Calculated properties

OH-terminated a-Al₂O₃, reconstructed, with 5.4 F/nm² substituted for OH, recoil ejection of AlF from the surface, outward-normal kick to the whole AlF group incl. shared ligands, 3 Al-O and 1 F-Al bonds to the surface, Al 2.24 Å below the highest atom, 1.11 nm² cell, 0 K by r2SCAN (remark: not checked against measurements; a learned potential made the glass) => E_removal (neutral AlF to infinite separation, unrelaxed) 11.47 eV
gaseous Si(OMe)3(StBu), name: (tert-butanethiolato)trimethoxysilane by binary-encounter-Bethe (BEB) theory on G0W0 levels//ωB97X-D3(BJ) (remark: not checked against measurements) => total cross section for ionization by electron impact at 10 eV 0.195 Å², total cross section for ionization by electron impact at 12 eV 1.09 Å², total cross section for ionization by electron impact at 15 eV 4.20 Å², total cross section for ionization by electron impact at 20 eV 11.3 Å², total cross section for ionization by electron impact at 30 eV 21.9 Å², total cross section for ionization by electron impact at 50 eV 30.8 Å²
initially bare NiSi(010), in the setting Pnma, whose b is the shortest axis, after adsorbing 21.3 F per nm², 1.13 nm² cell by rev-vdW-DF2//r2SCAN+rVV10 (remark: a rebuilt layer, which a real surface needn't reach; the starting surface has a lower form) => Φ 5.78 eV, Δφ vs. the unmodified surface 0.91 eV
gaseous Ge(CH2SiMe3)Cl3, name: trichloro(trimethylsilylmethyl)germane by G0W0@ωB97X-D3(BJ)//ωB97X-D3(BJ) => ionization energy of occupied level 7, counted from the highest, degenerate levels grouped 13.8 eV, ionization energy of occupied level 8, counted from the highest, degenerate levels grouped 14.0 eV, ionization energy of occupied level 9, counted from the highest, degenerate levels grouped 14.3 eV, ionization energy of occupied level 10, counted from the highest, degenerate levels grouped 14.6 eV, ionization energy of occupied level 11, counted from the highest, degenerate levels grouped 14.9 eV, ionization energy of occupied level 12, counted from the highest, degenerate levels grouped 15.4 eV
amorphous oxide of In and Zn in the atomic ratio 1:5, Zn atom (bonded to 4 O at 1.91 to 2.01 Å) (the lower in coupling of 2 such), pristine structure from quench run 3 by r2SCAN (remark: such values missed their lab check; a learned potential made the glass) => C_Q (e²qQ/h) of ⁶⁷Zn 17.3 MHz, electric field gradient asymmetry parameter 0.25
alpha-gallium(III) nitride, phosphorus–arsenic complex (P_N–As_N), lowest formation energy configuration for each q by r2SCAN (remark: not checked against measurements) => ε(2+/1+) − Ev 0.38 eV, pressure coefficient of the energy separation from the VBM up to the (+2/+1) level 6 meV/GPa, pressure derivative of the (+2/+1) level depth below the conduction-band minimum 30 meV/GPa
C-type yttrium(III) oxide, hafnium–germanium complex (Hf_Y–Ge_Y), lowest formation energy configuration for each q by HSE06 (remark: not checked against measurements) => defect relaxation volume for q = 0 -3.7 Å³, lowest (most negative or least positive) strain derivative of the formation energy among defect orientations, (001) biaxial tension, q = 0 -24 meV/%, (dE_f/dε_∥)_max over orientations, (001) biaxial strain, tension positive, q = 0 77 meV/%, lowest slope of formation energy vs. tensile strain among defect orientations, uniaxial stress along [110], charge 0 -19 meV/%, rate of change of the formation energy with uniaxial-stress tensile strain along [110], q = 0, highest value over orientations 66 meV/%
tetragonal (P42/nmc) HfO2 with Y on 6.25% of the cation sites and P on 6.25% of the cation sites, stress-free, one quasi-random Hf28Y2P2O64 cell by r2SCAN+rVV10 (remark: the tetragonal cell is distorted, and is tetragonal only on average) => V/N_cation 33.33 Å³
rutile GeO2 in P42/mnm, Co on Ge's site, charge -2, spin 3/2, about D2h symmetry, nucleus: Co with 6 O at 2.01 Å, part of the defect and with the most spin by r2SCAN on HSE06 geometries (remark: transition-metal guests' couplings missed their lab check; the orbital term is left out, and may be large; in a test radical the isotropic part was over 25% off the all-electron value) => isotropic HFC a_iso for cobalt-59 -150 MHz, anisotropic ⁵⁹Co hyperfine parameter b (A∥ = a + 2b) -30.7 MHz
amorphous oxide of In and Ga in the atomic ratio 1:2, O vacancy (charge +2) by r2SCAN (remark: not checked against measurements; a learned potential made the glass; with the core hole its sign may differ; some sites include a lasting rearrangement of the glass) => O 1s initial-state core-level shift, 1σ across 37 sites, per-site mean over O within 4 Å of the defect, relative to the same atoms without the defect 0.13 eV
amorphous In-Ga oxide (In:Ga = 3:1), O atom (neighbours In at 2.09 Å (which has 5 O), In at 2.11 Å (6 O), In at 2.27 Å (6 O), In at 2.40 Å (6 O); 2.71 Å from the defect) at interstitial H (charge -1; as H on metal; nearest metals Ga at 1.6 Å, In at 2.4 Å, In at 3.1 Å, In at 3.3 Å and Ga at 3.6 Å) by HSE06 ΔSCF on r2SCAN geometries (remark: not checked against measurements; a learned potential made the glass; usually not the lowest form at this charge; includes a lasting rearrangement of the glass; without the cell's charged background, about 0.2 eV higher per unit of positive charge) => O 1s XPS binding energy shift vs. the mean over O atoms in the defect-free film -0.58 eV
gaseous Ni(vtms)(CO)2, name: dicarbonyl(vinyltrimethylsilane)nickel by G0W0@ωB97X-D3(BJ)//ωB97X-D3(BJ) (remark: not checked against measurements) => ionization energy of occupied level 7, counted from the highest, degenerate levels grouped 10.9 eV, ionization energy of occupied level 8, counted from the highest, degenerate levels grouped 11.1 eV, ionization energy of occupied level 9, counted from the highest, degenerate levels grouped 13.7 eV, ionization energy of occupied level 10, counted from the highest, degenerate levels grouped 14.3 eV, ionization energy of occupied level 11, counted from the highest, degenerate levels grouped 14.6 eV, ionization energy of occupied level 12, counted from the highest, degenerate levels grouped 14.8 eV
low quartz (silicon dioxide), hydrogen–germanium complex (Hᵢ–Ge_Si), total magnetization (μB): 0 for q = +1, 1 for q = 0 by r2SCAN + one-dimensional multiphonon theory with HSE06 coupling (remark: it has rearranged away from the named sites; one charge is never the lowest (negative U); one vibration describes it poorly; the carrier changes its orbital on the way; depends on where the coupling is taken; such values missed their lab check badly, and real capture can be far faster) => hole-capture cross section of the 0 charge state at room temperature, direct multiphonon process 3e-17 cm²
Si(001)-(2×1) with all other surface sites capped by H, reaction BH2* + H* → BH* + H2(g) (elimination from an adsorbed fragment; the group's H leaves with the other site's H) at neighbouring atoms of two dimers in one row (Si-BH2 and Si-H), 2.36 nm² supercell by HSE06-D3(BJ)//r2SCAN+rVV10 (remark: not checked against measurements) => ΔE_rxn (separated products) 1.19 eV
clean InP(110) slab, Ru atom (bonded to 4 O) of intact adsorbed RuO4, surface coverage 0.68 nm⁻² by r2SCAN on r2SCAN+rVV10 geometries (remark: partly dissociated, with a bond stretched by over 18%; at best metastable, as a reacted form is lower) => net Bader charge of the ruthenium atom in the ground state 1.44 e
shorted metal-ferroelectric-metal structure of Pca2_1 ZrO₂(111) with Ru(0001) as top and bottom electrodes, 6 cation planes thick, hcp Ru strained to fit the film, abrupt single-domain model, polarization counted from cubic fluorite, with 1/2 H added for each outermost cation at its top interface, polarized away from the top interface by PBEsol with a finer k-mesh on r2SCAN+rVV10 geometries (remark: not checked against measurements; includes any change in the interface's reconstruction) => energy change from the stoichiometric interface, relative to H₂ at 0 K, uncorrected -0.32 eV per H added
threefold-coordinated Ge defect (bonded to three Ge) to which Cl is added, near the interface of HfO₂ on (001)-oriented Ge, interface 1 (HfO₂ on the upper Ge(001) face), 0.4 Å into the Ge by HSE06 (remark: one site in one model; one charge is only metastable; a lower structure may be missing; the passivant also bonds to other atoms; this method missed its lab check) => thermodynamic transition level ε(+2/0) relative to the Ge valence band maximum -0.49 eV
amorphous Si2N2O with 1.7 NH2, 3.4 OH and 3.4 NH per nm², band of the Si-O stretch of OH bonded to Si (the higher in wavenumber of 2 such; 3 modes per cell), 1.2 nm² cell by rev-vdW-DF2 (remark: not checked against measurements; one small patch, and a learned potential made the glass) => surface-normal component of the infrared intensity per cell 140 km/mol
hexagonal lanthanum(III) oxide in P3̄m1, germanium–fluorine complex (Ge_La–F_O), charge state -1, total spin 1/2, O site with CN = 4 (avg. O–La 2.39 Å), point group ≈ C1 by r2SCAN on HSE06 geometries (remark: this charge is never the stable one) => total spin-up minus spin-down population of the F atoms 0.01 electrons, total spin-up minus spin-down population of the Ge atoms 0.48 electrons, total spin-up minus spin-down population of the La atoms 0.17 electrons, total spin-up minus spin-down population of the O atoms 0.35 electrons
wolfram in Im3̄m, step along [010] on the (100) surface, non-reconstructed (301) vicinal slab, 1 ML step height, 4.7 Å terrace width by r2SCAN+rVV10 on rescaled PBEsol geometries (remark: this method missed its lab check; not converged with the slab's thickness or the k-mesh; the unreconstructed terrace may be unstable against steps) => step energy per repeat unit along the edge -75 meV, E_step per unit length -23.7 meV/Å
ferroelectric LN, barium at the niobium position, chemical potentials referenced to the elemental phases by HSE06 (remark: a hybrid suits this metal reservoir poorly; not checked against measurements) => defect formation energy with EF halfway between the VBM and CBM 6.74 eV, thermodynamically stable charge state at EF = E_VBM + Eg/2 -3 e, defect formation energy at the valence band maximum (q = +3) 2.56 eV, defect formation energy at the valence band maximum (q = +1) 5.92 eV, defect formation energy at the valence band maximum (q = -1) 9.78 eV, defect formation energy at the valence band maximum (q = -3) 14.44 eV
Hf₀.₅Zr₀.₅O₂ with the antipolar Pbca structure, -1% biaxial strain relative to the polar phase's (011) plane, lowest-energy orientation for this phase, one Hf₁₆Zr₁₆O₆₄ SQS cell by HSE06 on r2SCAN+rVV10 geometries (remark: not checked against measurements) => highest occupied electronic level measured from that of the polar Pca2_1 film, with energies lined up at the anions -0.14 eV, ΔEC relative to the polar Pca21 film (aligned at the anions) -0.17 eV
reaction cyclo[CCCHCHCHCH]* → CHCHCHCCCH* on Si-terminated hexagonal MoSi2(10-11) by RPBE//rev-vdW-DF2 (remark: not checked against measurements) => surface reaction energy ΔE, each adsorbate in its own cell 0.64 eV
SiCl3OC(CH3)(CHC(CH3)(O)) adsorbed on Sc/Si-terminated ScSi(010) (axes c < a < b) by RPBE//rev-vdW-DF2 (remark: the same calculation in rev-vdW-DF2 missed its lab check on binding energies; a lower, chelated state may have been missed) => harmonic ΔG_ads at 200 °C, 10 Pa -0.11 eV, harmonic ΔG_ads at 300 °C, 10 Pa 0.19 eV, harmonic ΔG_ads at 400 °C, 10 Pa 0.49 eV
amorphous oxide of Ga and Zn in the atomic ratio 5:1, Zn atom (bonded to 4 O at 1.95 to 2.00 Å), pristine structure from quench run 8 by r2SCAN (remark: such values missed their lab check; a learned potential made the glass) => C_Q (e²qQ/h) of ⁶⁷Zn 13.5 MHz, electric field gradient asymmetry parameter 0.85
wurtzite aluminium nitride in P6₃mc, nitrogen–scandium complex (Nᵢ–Sc_Al), charge +2, spin 1/2, about Cs symmetry, nucleus: Sc with 6 N at 2.00 to 2.34 Å, part of the defect, 2.33 Å from the atom with the most spin by r2SCAN on HSE06 geometries (remark: transition-metal guests' couplings missed their lab check) => isotropic component of the ⁴⁵Sc hyperfine interaction -14.7 MHz, axial anisotropic part b of the scandium-45 hyperfine tensor (A∥ = a + 2b) 1.21 MHz
chlorine substituting for oxygen in amorphous indium gallium zinc oxide (In:Ga:Zn = 1:1:4), at an O site with original bond lengths of 1.85 and 1.85 Å (Ga–O) and 1.92 Å (Zn–O) by HSE06 (relaxed in HSE06) (remark: a learned potential made the glass; not checked against measurements; one site in one model) => Fermi level, counted upwards from the conduction band minimum, at which the ion takes two electrons and parts into a neutral O vacancy and a distant ion (charge +1) 0.11 eV
Fe monomer at a close-packed step on V(110) by transition-state theory on PBEsol (remark: the same calculation in r2SCAN+rVV10 missed its lab check on barriers; the adatom is metastable, as it's lower once it enters or rearranges the surface; functionals disagree on its spin) => hopping rate per path for step descent at 25 °C 3.2e-11 s⁻¹, hopping rate per path for step descent at 100 °C 1.4e-06 s⁻¹, hopping rate per path for step descent at 250 °C 0.28 s⁻¹, hopping rate per path for step descent at 400 °C 250 s⁻¹
amorphous In-Ga-Zn oxide (In:Ga:Zn = 1:4:1), 22 non-hydroxyl O atoms (those within 4 Å of the defect) at an O vacancy holding two H (charge +2; as one H on metal and a hydroxyl; the missing O was bonded to 2 Ga and 1 Zn; nearest metals Ga at 1.8 Å, Ga at 1.9 Å, Zn at 2.6 Å, Ga at 2.9 Å and Ga at 3.7 Å) by r2SCAN (remark: not checked against measurements; a learned potential made the glass; without the cell's charged background, about 0.2 eV higher per unit of positive charge) => mean O 1s binding energy shift in the initial-state approximation, relative to the same atoms without the defect 0.26 eV
amorphous form of Ga₂O₃, O atom (bonded to 3 Ga; 2.70 Å from the defect) at an O vacancy holding one H (charge -1; as H on metal; the missing O was bonded to 3 Ga; nearest metals Ga at 1.7 Å, Ga at 1.9 Å, Ga at 2.1 Å, Ga at 3.1 Å and Ga at 3.3 Å) by LAK on r2SCAN geometries (remark: such values missed their lab check; a learned potential made the glass; metals trap two of the electrons; includes a lasting rearrangement of the glass) => C_Q(¹⁷O) 5.59 MHz
ordered Hf₀.₅Zr₀.₅O₂ in Pc, rhodium at the hafnium position, total magnetization (μB): 1 for q = 0, 0 for q = -1 by HSE06 (remark: the host also self-traps holes; such barriers missed their lab check, and real ones can be far lower) => Marcus barrier height for hole trapping at the defect with charge -1 0.28 eV
amorphous oxide of In and Zn in the atomic ratio 5:1, Zn atom (bonded to 4 O; 2.80 Å from the defect) at interstitial H (charge +1; as a hydroxyl; nearest metals Zn at 2.4 Å, In at 2.6 Å, In at 2.7 Å, In at 2.8 Å and Zn at 2.8 Å) by LAK on r2SCAN geometries (remark: such values missed their lab check; a learned potential made the glass) => C_Q (e²qQ/h) of ⁶⁷Zn -22.0 MHz